Calculated properties

- hydroxylated m-HfO$_{2}$ ($\bar{1}$11) with 2.3/nm² terminal OH and 2.3/nm² bridging OH, subsequently modified by replacing OH with F (4.6/nm²), recoil ejection of HfF from the surface, outward normal kick, whole HfF moiety with shared ligands, anchored by 5 Hf-O, 1 Hf-F and 1 F-Hf bonds, Hf 1.19 Å below the highest atom, 1.31 nm² cell, 0 K: r2SCAN molecular dynamics (remark: not checked against measurements) estimated residual outward kinetic energy of HfF$_{2}$O after escape, for a recoil energy of 20.61 eV 0.82 eV, estimated residual outward kinetic energy of HfF$_{2}$O after escape, for a recoil energy of 24.4 eV 2.70 eV, estimated residual outward kinetic energy of HfF$_{2}$O after escape, for a recoil energy of 27.75 eV 4.53 eV, estimated residual outward kinetic energy of HfF$_{2}$ after escape, for a recoil energy of 31.39 eV 5.57 eV
- amorphous phase of In-Ga-Zn-O with 2:3:1 cation stoichiometry, O atom (bonded to 2 In and 1 Ga; 3.04 Å from the defect) at an O vacancy (charge 0; the missing O was bonded to 2 In and 2 Ga; nearest metals In at 1.9 Å, Ga at 1.9 Å, Ga at 2.4 Å, In at 2.4 Å and In at 3.6 Å): LAK on r2SCAN geometries (remark: such values missed their lab check; a learned potential made the glass) ¹⁷O quadrupole coupling constant (C_Q) 5.50 MHz
- ring-opening reaction of cyclo[C(CH3)(NCH3)N(CH3)SiH]* to adsorbed SiHC(CH3)(NCH3)2 over Co(0001): rev-vdW-DF2 (remark: this method missed its lab check; the barrier may be far too high, as the path may not begin at the reactant's lowest pose; only an estimate, as no saddle converged) transition-state energy relative to the adsorbed reactant 2.67 eV
- the gas-phase abstraction Cu(P(CH3)3)(acac) + Cl → Cu(CH3C(O)CHC(CH2)O)(P(CH3)3) + HCl, acac: acetylacetonate: PW6B95-D3(BJ)//ωB97X-D3(BJ) (remark: the same calculation in ωB97M-V missed its lab check on transition metals' reaction enthalpies) reaction enthalpy ΔH$_{r}$ (298 K) -40.5 kJ mol⁻¹
- amorphous In-Ga-Zn oxide (In:Ga:Zn = 2:1:3), O atom (of a hydroxyl; neighbours Zn at 2.06 Å (which has 4 O), In at 2.17 Å (5 O), In at 2.50 Å (6 O); H at 0.985 Å; 0.98 Å from the defect) at two interstitial H from a split H2 (charge 0; as one H on metal and a hydroxyl; the metals nearest to either H are Zn at 1.7 Å, Zn at 1.8 Å, Zn at 2.2 Å, In at 2.6 Å and In at 2.8 Å): r2SCAN ΔSCF (remark: a learned potential made the glass) O 1s core-level binding energy shift relative to the O average in the defect-free film 1.52 eV
- bare TiN (100) substrate, surface Ti atom (bonded to 5 N, and to Cl of the adsorbate; level with the adsorbate-free surface's top heavy atom; one of 3 alike) beside intact adsorbed MoOCl4, surface concentration Γ = 0.86 nm⁻²: RPBE ΔSCF on r2SCAN+rVV10 geometries (remark: its lab check passed, but had no case like this; partly dissociated, with a bond stretched by over 18%; may be in another magnetic state; may include a change of magnetic state) ΔE$_{B}$(Ti 2p3/2) relative to the substrate line -0.13 eV
- H-Ge(111) surface with each top Ge atom singly terminated, etch step (*Ge)SiI3 + H(g) → *Ge• + SiHI3(g) (H• breaking the last Si-Ge back bond, from the Si side), 1.25 nm² slab model: HSE06-D3(BJ)//r2SCAN+rVV10 (remark: this method missed its lab check on barriers; a lower path may exist; any barrier to the etchant's arrival is left out; for an etchant aimed at that atom, though a free one may go elsewhere; its electronic state is in doubt; semilocal DFT tends to lower or remove radicals' barriers) ΔE‡ measured from the separated reactants -0.60 eV, reverse activation barrier with respect to the adsorbed final state 0.53 eV
- a shorted capacitor of polar (Pca21) Hf0.5Zr0.5O2 (001) between O-ended RuO2(100) electrodes, 8 cation planes thick, ordered alloy, rutile RuO2 strained to fit the film, abrupt single-domain model, polarization counted from cubic fluorite, with 1/2 O added and 1/2 H added for each outermost cation at its top interface, polarized toward the top interface, at the interface that the polarization points away from: r2SCAN+rVV10 (remark: not checked against measurements) area-normalised count of contacts from film oxygen to electrode ruthenium 7.6 per nm², shortest contact distance between film O and electrode Ru atoms 1.78 Å, average O(film)–Ru(electrode) contact distance 1.88 Å, area-normalised count of contacts from film hafnium to electrode oxygen 6.3 per nm², shortest contact distance between film Hf and electrode O atoms 2.16 Å, average Hf(film)–O(electrode) contact distance 2.38 Å
- thermal ALD of NiSi on Ni/Si-terminated NiSi(010) (axes b < a < c) from Ni(EtCp)2, then SiH4, then H2, doses: 10 Pa for 2 s then 100 Pa for 10 s then 100 Pa for 10 s, with 5 s purges: a mean-field microkinetic model on optB88-vdW//rev-vdW-DF2 (worse than guessing on published processes) (remark: this model missed its lab check; growth from the precursor alone may be false; the model has no sink for the precursor's carbon, so any that stays limits growth; no growth of NiSi; that may be false, as this functional puts deposition too far uphill) net Ni gain per ALD cycle at a substrate temperature of 100 °C 0.041 atoms/nm², net Si gain per ALD cycle at a substrate temperature of 100 °C 0.082 atoms/nm²
- IrSi (Pnma), Ge on Si's site: r2SCAN (remark: not checked against measurements) solution energy of Ge relative to bulk Ge and bulk Si 0.80 eV
- amorphous In-Zn mixed oxide with a molar In-to-Zn ratio of 5:1, O atom (bonded to 2 In and 2 Zn; to 1 In and 2 Zn without the defect; 2.77 Å from the defect) at interstitial H (charge -1; as H on metal; nearest metals In at 1.9 Å, In at 2.0 Å, Zn at 2.7 Å, In at 2.9 Å and In at 3.5 Å): LAK on r2SCAN geometries (remark: such values missed their lab check; a learned potential made the glass; usually not the lowest form at this charge; includes a lasting rearrangement of the glass) ¹⁷O quadrupole coupling constant (C_Q) -1.29 MHz
- GaN, defect pair of manganese substituting for gallium and fluorine substituting for nitrogen, charge -1, spin 5/2, about C1 symmetry, nucleus: Ga with 4 N at 1.91 to 1.97 Å, 3.15 Å from the atom with the most spin: PBEsol on HSE06 geometries ⁶⁹Ga quadrupole coupling constant -9.58 MHz, spin-up minus spin-down electron count in the atom's Voronoi cell 0.015 electrons
- argutite (GeO$_{2}$), nitrogen substituting for oxygen, net spin moment: 1 μB for charge +2, 0 μB for charge +1, metastable defect configuration for charge +2: HISS (remark: one charge is never the lowest (negative U); such values missed their lab check) Franck–Condon relaxation energy in charge state +2 after a vertical transition from charge state +1 1.95 eV, S$_{HR}$ in charge state +2, from the geometry of charge state +1 50, energy of the effective phonon mode at charge +2, 1D configuration coordinate for the +2/+1 transition 35 meV, Franck–Condon relaxation energy in charge state +1 after a vertical transition from charge state +2 2.28 eV, S$_{HR}$ in charge state +1, from the geometry of charge state +2 41, energy of the effective phonon mode at charge +1, 1D configuration coordinate for the +2/+1 transition 52 meV
- amorphous Ga-Zn mixed oxide with a molar Ga-to-Zn ratio of 1:2, O atom (of a hydroxyl; neighbours Ga at 1.84 Å (which has 4 O), Ga at 1.88 Å (4 O); H at 0.996 Å; 1.0 Å from the defect) at interstitial H (charge -1; as a hydroxyl; nearest metals Ga at 2.4 Å, Ga at 2.5 Å, Zn at 2.8 Å, Ga at 2.8 Å and Zn at 3.3 Å): LAK on r2SCAN geometries (remark: such values missed their lab check; a learned potential made the glass; it may ionize in a larger cell; metals trap two of the electrons, and in HSE06 such forms are almost never as stable as charge +1; includes a lasting rearrangement of the glass) ¹⁷O quadrupole coupling constant (C_Q) 6.67 MHz, electric-field-gradient (EFG) asymmetry η 0.62
- RuAl (No. 221), pair of substitutional titanium (replacing aluminum) and interstitial oxygen atoms, CsCl-type structure, 108-site supercell: r2SCAN d(Ti–O) in the lowest-energy structure found 1.92 Å
- ZrSiO4 (I41/amd), La on Zr's site next to interstitial H, charge -1, spin 1/2, about C1 symmetry, nucleus: O with 1 Si at 1.61 Å and 2 Zr at 2.20 to 2.22 Å, 2.22 Å from the atom with the most spin: r2SCAN on HSE06 geometries (remark: this charge is never the stable one) C$_{Q}$(¹⁷O) -2.52 MHz, spin-up minus spin-down electron count in the atom's Voronoi cell 0.030 electrons
- the reaction HCOOH* → HCO* + OH* on Mo(110) precovered with 10.7 O per nm², 1.12 nm² cell: harmonic transition-state theory on optB88-vdW//rev-vdW-DF2 (remark: the same calculation in rev-vdW-DF2 missed its lab check on clean surfaces' barriers; the layer rearranges into a lower form than its reference; the layer has a lower arrangement that the search missed; the barrier may be far too high, as the path may not begin at the reactant's lowest pose; counts from the reactant's rearranged layer; the top may be too high, as its layer is in a higher form than the reactant's) base-10 logarithm of the forward reaction rate constant in s⁻¹ at 200 °C 7.3, base-10 logarithm of the forward reaction rate constant in s⁻¹ at 300 °C 8.2, base-10 logarithm of the forward reaction rate constant in s⁻¹ at 400 °C 8.9
- hydroxylated (0001) surface of α-Al$_{2}$O$_{3}$ at a bridging OH coverage of 15.3 nm⁻², band of the O-H stretch of hydrogen-bonded OH bonded to two Al (the lower in wavenumber of 2 such; one mode per cell) at the reacting site after the step O-H* + MoOCl4 → O-MoOCl3* + HCl, A$_{cell}$ = 1.4 nm²: PBEsol (remark: not checked against measurements; the product may have lower forms) infrared intensity I$_{⊥}$ (per cell, field perpendicular to the surface plane) 94 km/mol
- zinc-blende ZnS (F-43m), vacancy of S, net spin 1 μB at charge -1 and 0 μB at charge -2: DD-r2SCAN total mass-weighted distortion ΔQ (-1/-2) 3.70 amu^½ Å, maximum displacement of any atom between the q = -1 and q = -2 geometries 0.21 Å
- the reaction TaF* → Ta* + F* on Si-terminated TaSi2(10-12) precovered with 3.9 Cl per nm², 1.53 nm² cell: harmonic transition-state theory on r2SCAN+rVV10//rev-vdW-DF2 (remark: the same calculation in rev-vdW-DF2 missed its lab check on clean surfaces' barriers) base-10 logarithm of the forward reaction rate constant in s⁻¹ at 200 °C -1.9, base-10 logarithm of the forward reaction rate constant in s⁻¹ at 300 °C 0.6, base-10 logarithm of the forward reaction rate constant in s⁻¹ at 400 °C 2.3
- reaction AlH3(N(CH3)3)* → AlH2(N(CH3)3)* + H* on Al-terminated Al3Ta(110) precovered with 8.6 CH3O per nm², lateral cell area: 1.4 nm²: harmonic transition-state theory on optB88-vdW//rev-vdW-DF2 (remark: the same calculation in rev-vdW-DF2 missed its lab check on clean surfaces' barriers; the layer has a lower arrangement that the search missed; the surface itself rearranges; the layer rearranges into a higher form than its reference, and a lower one may exist; any barrier to entering the layer is left out; only an estimate, as no saddle converged; may be too fast, as any rise to the separated fragments isn't counted) log10 of the reactive sticking coefficient at 300 °C, neglecting site blocking by the layer -6.1
- α-cristobalite SiO$_{2}$(101) with 4.9 NH$_{2}$ per nm², etch step (*O)SiF3 + HF(g) + HF(g) → *OH + HF(g) + SiF4(g) (HF breaking the last Si-O back bond, with a second HF as the proton's relay; once the site has reacted with 2 HF), 1.63 nm² slab model: r2SCAN+rVV10 (remark: the surface is metastable, as it has a lower form) highest occupied orbital energy of the initial slab on the absolute vacuum scale -6.18 eV, E$_{LUMO}$ (slab, before reaction, vs. vacuum) -0.70 eV, slab HOMO energy vs. vacuum after reaction, with any gas-phase product removed -5.72 eV, lowest unoccupied orbital energy ε$_{LUMO}$ of the slab relative to E$_{vac}$ (post-step, any volatile product removed) -0.59 eV
- single Co adatom on N-covered Ru(0001) (θ_N = 0.25 ML): PBEsol (remark: the added element's arrangement is assumed) adatom–N bond length (shortest) at the most stable site 1.78 Å, adatom z coordinate at its ground-state site, with the clean surface's topmost atom at z = 0 0.78 Å, q$_{Bader}$ at the most stable adsorption site 0.40 e, adatom local spin magnetic moment, magnitude, by Hirshfeld analysis at the energetically most favorable site 1.49 μB
- GaAs, defect pair of an arsenic monovacancy and selenium substituting for arsenic, spin-polarized, total moment 0 μB at charge state +2 and 1 μB at charge state +1: r2SCAN (remark: one charge is never the lowest (negative U); the pair isn't bound at some charges; one vibration describes it poorly; such values missed their lab check) S$_{HR}$ in charge state +2, from the geometry of charge state +1 44, energy of the effective phonon mode at charge +2, 1D configuration coordinate for the +2/+1 transition 11 meV, S$_{HR}$ in charge state +1, from the geometry of charge state +2 36, energy of the effective phonon mode at charge +1, 1D configuration coordinate for the +2/+1 transition 14 meV
- amorphous In-Ga oxide (In:Ga = 1:2), In atom (bonded to 5 O; 2.93 Å from the defect) at an O vacancy (charge +2; the missing O was bonded to 1 In and 2 Ga; nearest metals Ga at 2.1 Å, Ga at 2.2 Å, In at 2.9 Å, In at 3.3 Å and Ga at 3.4 Å): HSE06 on r2SCAN geometries (remark: such values missed their lab check, which had only other elements; a learned potential made the glass) ¹¹⁵In NMR quadrupolar coupling parameter C_Q -524 MHz
- Sr and Hf co-doped wurtzite GaN (12.5% and 12.5% of cation sites, respectively), zero stress, single Ga$_{36}$Sr$_{6}$Hf$_{6}$N$_{48}$ SQS, homogeneous polarization switching via the nonpolar h-BN-like phase: LDA (remark: the same calculation in r2SCAN+rVV10 missed its lab check; real films switch at far lower fields) intrinsic coercive field for forward switching, from the steepest slope of the energy path 28.4 MV/cm, E$_{c}$ (intrinsic, max. path slope, backward) 27.8 MV/cm
- N$_{2}$O* → N$_{2}$* + O* on Ir(111) at a MeCp precoverage of 1.9 nm⁻², lateral cell area: 1.61 nm²: optB88-vdW//rev-vdW-DF2 (remark: the same calculation in rev-vdW-DF2 missed its lab check on clean surfaces' barriers; the clean surface's cell may differ in width) change in apparent activation energy relative to the clean surface, both measured from the gas phase -0.34 eV
- cubic BAs (No. 216), antimony substituting for boron, spin-polarized, total moment 1 μB at charge state +1 and 0 μB at charge state 0: r2SCAN (remark: such values missed their lab check) full width at half maximum of the emission band at 0 K for electron capture at charge +1 0.03 eV, emission FWHM at 0 K for hole capture in charge state 0 0.12 eV
- β-Ga$_{2}$O$_{3}$ (No. 12), defect pair of an oxygen monovacancy and carbon substituting for oxygen, O sites with 3 Ga ligands, mean bond length 1.91 Å, and 4 Ga ligands, mean bond length 2.01 Å, net spin moment 1 μB when the charge is +1 and 0 μB when it is 0, metastable geometry at charge 0: r2SCAN (remark: one charge is never the lowest (negative U); this method missed its lab check) trap level E$_{t}$ − E$_{v}$ (+1/0) 2.90 eV, donor ionization energy (+1/0) 0.12 eV
- polar Pca2₁ phase of ZrO$_{2}$ with 9.38 cat.% La and 9.38 cat.% V, 0 GPa, one Zr$_{26}$La$_{3}$V$_{3}$O$_{64}$ quasirandom supercell, spatially uniform +P to −P switching, cross-plane oxygen motion through Pbcm: r2SCAN+rVV10 (remark: this method missed its lab check; the polar phase is strongly distorted; real films switch at far lower fields) intrinsic coercive field for forward switching, from the steepest slope of the energy path 20.2 MV/cm, E$_{c}$ (intrinsic, max. path slope, backward) 13.1 MV/cm
- Ge$_{4}$Se$_{3}$S (No. 2), titanium substituting for germanium, ordered alloy, Wyckoff 2i, site coordination 1 S + 2 Se, d$_{avg}$ = 2.53 Å: r2SCAN+rVV10 (remark: the spin is unsure) number of singly occupied orbitals in the +1 charge state 1, number of singly occupied orbitals in the 0 charge state 2, number of singly occupied orbitals in the -1 charge state 3, Ti local moment for q = +1 (PAW sphere) 0.91 μB, Ti local moment for q = 0 (PAW sphere) 1.43 μB, Ti local moment for q = -1 (PAW sphere) 1.59 μB
- near-interface hydrogen interstitial in HfO$_{2}$/SiO$_{2}$/strained Si$_{0.75}$Ge$_{0.25}$(001) (lattice-matched in plane to Si), 0.6 Å into the Si0.75Ge0.25 from interface 1, the upper (001) face of Si0.75Ge0.25 against SiO2, bonded to 2 Si at charge +1, bonded to 1 Si at charge -1: HISS (remark: one site in one model; a metastable level in HSE06; the same calculation in HSE06 missed its lab check) thermodynamic charge transition level ε(+1/0) referenced to the Si$_{0.75}$Ge$_{0.25}$ valence band maximum 0.90 eV